First-principles data

1. Co(CO) adsorbed on the Co/Si-terminated CoSi2(110) surface: rev-vdW-DF2 d(Co_ads–Si_surf), shortest 2.44 Å, shortest Co_ads–Co_surf distance 2.67 Å, r(Co–C) within the adsorbate 1.75 Å, r(C–O) within the adsorbate 1.15 Å
2. non-crystalline Al2O3 carrying 7.2 fluorine atoms per nm² of surface, surface Al atom (bonded to 4 O; 2.9 Å below the surface's top heavy atom; one of 2 alike): PBEsol ΔSCF on r2SCAN+rVV10 geometries (remark: its lab check passed, but had no case like this; one small patch, and a learned potential made the glass; the surface is metastable, as it has a lower form; its calibration, in a metal, may not carry over) Al 2p3/2 photoelectron peak position on a vacuum-referenced binding-energy scale calibrated with one experimental line 80.31 eV